Calculated properties

α-cristobalite SiO2(101) with 4.9 single silanols per nm², band of the Hf-O stretch of OH bonded to Hf (mixed with the bend of OH bonded to Hf; the 3rd highest in wavenumber of 3 such; 2 modes per cell) at the reacting site before the step Hf-O-H* + SiH(NMe2)3 → Hf-O-SiH(NMe2)2* + HNMe2 (earlier: HfCl4 binds at O-H and loses Cl as HCl, then H2O replaces the grafted group's Cl with OH, releasing HCl (three times)), 1.6 nm² cell / r2SCAN+rVV10 / avg. bond length (stretching bonds): 2.016 Å / longitudinal Cartesian force constant between the bonded atoms: 15.1 eV/Å² / weight of the assigned motion in the band: 61 %
β-Si$_{3}$N$_{4}$(0001) with surface densities of 6.0 nm⁻² for NH$_{2}$ and 6.0 nm⁻² for NH, band of the antisymmetric Si-N stretch of NH2 bonded to two Si (one mode per cell) at the reacting site after the step N-H* + MoCl5 → N-MoCl4* + HCl, supercell cross-section 1.5 nm² / PBEsol (remark: other bonds also changed, which the equation doesn't show; the product may have lower forms) / avg. bond length (stretching bonds): 1.829 Å
Si(100)-(2×1) with the dangling bond of each dimer atom saturated by H, band of the C-C stretch of CH3 bonded to C (mixed with the rock of CH3 bonded to C; bend of CH bonded to two C and Ru; the lower in wavenumber of 2 such; one mode per cell) at the reacting site after the step Si-H* + Ru(EtCp)(dmpd) → Si-Ru(EtCp)* + Hdmpd (dmpd = 2,4-dimethylpentadienyl), supercell cross-section 1.2 nm² / PBEsol (remark: the product may have lower forms) / avg. bond length (stretching bonds): 1.519 Å